DFT results

BaSrTiPbO6 [#25] was studied in PBE (remark: doubtful: the cell and its end members may not have kept one structure), where its excess enthalpy over a mechanical mixture of P4mm Ba2TiPbO6 and P4mm Sr2TiPbO6 equals 3.183 meV/atom.